Computed values

Crystal & Symmetry & System & Method & Remark & Result \\
\hline
Ta$_{3}$W$_{3}$Al$_{2}$C$_{4}$ & P-3m1, #164 & - & DFT (PBE) & - & mean density of states in a window of roughly ±0.4 eV centred on E$_{F}$ 0.465 states/eV per atom \\
CaMg$_{9}$Co$_{2}$ & P6/mmm, #191 & - & DFT-LDA & - & mean density of states in a window of roughly ±0.4 eV centred on E$_{F}$ 0.705 states/eV per atom \\
V$_{2}$Pt$_{3}$SSe$_{9}$ & P3m1, #156 & +2.25% shear strain between [0001] and [1-100] & PBE+D3(BJ) & - & mean density of states in a window of roughly ±0.4 eV centred on E$_{F}$ 0.476 states/eV per atom; spin polarisation near the Fermi level 63.72 %; largest on-site spin moment 1.455 Bohr magnetons; ΔE vs. the undeformed cell 0.803 meV/atom; shear stress component 0.566 GPa \\
Mo$_{3}$P & I-42m, #121 & - & DFT (PBEsol) & - & mean density of states in a window of roughly ±0.4 eV centred on E$_{F}$ 0.684 states/eV per atom \\
HfMo$_{2}$N$_{3}$ & P-6m2, #187 & - & DFT (PBE) & - & mean density of states in a window of roughly ±0.4 eV centred on E$_{F}$ 0.413 states/eV per atom \\
CsErSe4 & P4/nbm, No. 125 & -1.6% uniaxial deformation along [001] & DFT (PBEsol) & not the ground state & mean density of states in a window of roughly ±0.4 eV centred on E$_{F}$ 0.906 states/eV per atom; spin polarisation near the Fermi level -77.97 %; largest on-site spin moment 2.648 Bohr magnetons; ΔE vs. the undeformed cell 1.144 meV/atom; uniaxial tensile stress (negative in compression) -0.909 GPa \\
MoSTe & P3m1, #156 & +1.5% biaxial strain in the (0001) plane & PBE+rVV10L & - & mean density of states in a window of roughly ±0.4 eV centred on E$_{F}$ 0.121 states/eV per atom \\
Hf$_{3}$NbO$_{8}$ & Amm2, #38 & +0.75% biaxial strain in the (001) plane & DFT (r2SCAN) & doubtful & mean density of states in a window of roughly ±0.4 eV centred on E$_{F}$ 0.298 states/eV per atom \\
TiMo$_{2}$SnSe$_{8}$ & C2/m, #12 & -3% uniaxial strain along [001] & DFT (PBE) & - & mean density of states in a window of roughly ±0.4 eV centred on E$_{F}$ 0.502 states/eV per atom \\
Mo$_{6}$TlTe$_{8}$ & R-3, #148 & - & DFT (PBE) & - & mean density of states in a window of roughly ±0.4 eV centred on E$_{F}$ 0.412 states/eV per atom \\
VPt$_{3}$Se$_{8}$ & P2/m, #10 & - & r2SCAN+rVV10 & - & mean density of states in a window of roughly ±0.4 eV centred on E$_{F}$ 0.279 states/eV per atom; spin polarisation near the Fermi level 39.66 %; largest on-site spin moment 1.725 Bohr magnetons \\
VWGe$_{4}$ & Pmc2$_{1}$, #26 & - & rSCAN & - & mean density of states in a window of roughly ±0.4 eV centred on E$_{F}$ 0.398 states/eV per atom \\
ordered K$_{0.75}$Na$_{0.25}$Pb$_{2}$ & P3m1, #156 & on the lattice of K3NaAu8 & DFT (PBE) & - & mean density of states in a window of roughly ±0.4 eV centred on E$_{F}$ 0.288 states/eV per atom \\
TaNb$_{2}$C$_{3}$ & C2/c, #15 & - & DFT (PBE) & - & mean density of states in a window of roughly ±0.4 eV centred on E$_{F}$ 0.358 states/eV per atom; energy per atom referenced to the Immm atomic arrangement 0.619 meV/atom \\
Ge2BiSb3Te8 & R3m & +0.5% biaxial strain in the (0001) plane & DFT-LDA & - & mean density of states in a window of roughly ±0.4 eV centred on E$_{F}$ 0.412 states/eV per atom \\
TiS & Fm-3m & - & DFT (PBEsol) & - & mean density of states in a window of roughly ±0.4 eV centred on E$_{F}$ 0.948 states/eV per atom; highest Γ-point phonon frequency of the simulation cell 356.8 1/cm \\
ZrNbN$_{2}$ & Imma, #74 & +1% uniaxial strain along [100], other dimensions held & DFT (PBE) & - & mean density of states in a window of roughly ±0.4 eV centred on E$_{F}$ 0.396 states/eV per atom \\
Hf$_{2}$Zr$_{3}$MoN$_{6}$ & Cm, #8 & -2.25% biaxial strain in the (100) plane & DFT (PBEsol) & - & mean density of states in a window of roughly ±0.4 eV centred on E$_{F}$ 0.349 states/eV per atom \\
Ti$_{2}$NbCN$_{2}$ & Amm2, #38 & -0.5% biaxial strain in the (100) plane & DFT (PBE) & - & mean density of states in a window of roughly ±0.4 eV centred on E$_{F}$ 0.379 states/eV per atom \\
In$_{7}$GaGeSe$_{7}$ & P3m1, #156 & - & rev-vdW-DF2 & - & mean density of states in a window of roughly ±0.4 eV centred on E$_{F}$ 0.150 states/eV per atom \\
VSnS$_{3}$Se & P2$_{1}$/m, #11 & +1.5% uniaxial strain along [001], other dimensions held & PBE+D3(BJ) & - & mean density of states in a window of roughly ±0.4 eV centred on E$_{F}$ 0.574 states/eV per atom; spin polarisation near the Fermi level 47.77 %; largest on-site spin moment 0.827 Bohr magnetons; ΔE vs. the undeformed cell 0.486 meV/atom; uniaxial tensile stress (negative in compression) 0.462 GPa \\
Co2Ni3Si10 & Immm & +1.5% uniaxial strain along [100] & DFT (r2SCAN) & doubtful: the average over energy may be far from the value at the Fermi level itself, and can even change the other way & mean density of states in a window of roughly ±0.4 eV centred on E$_{F}$ 0.150 states/eV per atom \\
In$_{3}$Cu$_{5}$O$_{4}$ & Pm, #6 & at 8 GPa & DFT (PBE) & - & mean density of states in a window of roughly ±0.4 eV centred on E$_{F}$ 0.203 states/eV per atom \\
CrNbVN$_{3}$ & P-62m, #189 & - & LAK & - & mean density of states in a window of roughly ±0.4 eV centred on E$_{F}$ 0.213 states/eV per atom; spin polarisation near the Fermi level 20.01 %; largest on-site spin moment 1.669 Bohr magnetons \\
Al$_{3}$B$_{3}$N$_{4}$P$_{2}$ & Cm, #8 & - & vdW-DF-C09 & - & mean density of states in a window of roughly ±0.4 eV centred on E$_{F}$ 0.102 states/eV per atom \\
Co$_{3}$Pt$_{2}$Si$_{10}$ & I4/mmm, #139 & -1.5% biaxial strain in the (100) plane & DFT-LDA & - & mean density of states in a window of roughly ±0.4 eV centred on E$_{F}$ 0.231 states/eV per atom \\
WP$_{2}$ & Pa-3, #205 & - & r2SCAN+rVV10 & - & mean density of states in a window of roughly ±0.4 eV centred on E$_{F}$ 1.228 states/eV per atom \\
CaMnSO$_{2}$ & P4/mmm, #123 & - & DFT (PBE) & - & mean density of states in a window of roughly ±0.4 eV centred on E$_{F}$ 0.280 states/eV per atom; largest on-site spin moment 2.465 Bohr magnetons \\
LiZn & I4$_{1}$/amd, #141 & - & PBE+D3(BJ) & - & mean density of states in a window of roughly ±0.4 eV centred on E$_{F}$ 0.302 states/eV per atom \\
Ba$_{2}$Ti$_{2}$Fe$_{2}$As$_{4}$O & I4/mmm, #139 & - & DFT (PBE) & doubtful & mean density of states in a window of roughly ±0.4 eV centred on E$_{F}$ 0.684 states/eV per atom \\
HfTiTaN$_{3}$ & P-3m1, #164 & +1.5% biaxial strain in the (0001) plane, other dimensions held & DFT-LDA & - & mean density of states in a window of roughly ±0.4 eV centred on E$_{F}$ 0.393 states/eV per atom; direction-averaged in-plane stress σ$_{ip}$ (positive for tension) 10.12 GPa \\
VO$_{2}$(B) & C2/m, #12 & - & DFT (PBE) & - & mean density of states in a window of roughly ±0.4 eV centred on E$_{F}$ 0.413 states/eV per atom; spin polarisation near the Fermi level 92.30 % \\